Computed values

## PbZrO3 (No. 87)
DFT (PBE) results
computed lowest direct bandgap: 2.312 eV

## Nb3MoSe8 (No. 25), -1.5% biaxial strain in the (010) plane
rev-vdW-DF2 results
computed energy band gap: 0.00 eV

## Fe (No. 229), spins alternating (001) planes
DFT-LDA results
a-axis lattice constant: 2.700 angstrom
crystal density: 9.428 g/cc
⟨dNN⟩: 2.338 angstrom
experiment: Fe (bcc, Im-3m): a = 2.866 Å (293 K, high-purity iron); Fe (α (bcc), Im-3m): density = 7.86 g/cm³

## Sn5O6 (P21/c), +1.2% uniaxial strain along [001]
PBE0 results
computed energy band gap: 3.12 eV

## TiNbSi2 (No. 166)
WC results
computed energy band gap: 0.00 eV

## SnSi5C6 (No. 156), -0.8% biaxial strain in the (0001) plane
GFN1-xTB (tight binding) results
electron band mass: 0.84 m₀

## In2AlN2Sb (Imm2)
PET-MAD-S 1.6 (machine-learned potential) results
lowest optical phonon frequency at Γ (imaginary shown as negative): 56.39 cm⁻¹

## Sc3GaAs4 (No. 156), on the lattice of In3GaAs4
MACE-MPA-0 (machine-learned potential) results
C44: 11.39 GPa
Poisson's ratio (Hill): 0.398
polycrystalline longitudinal elastic wave velocity vl: 4.382 km s⁻¹
shear sound speed (polycrystalline): 1.802 km s⁻¹
Debye temperature derived from elastic moduli: 199.1 K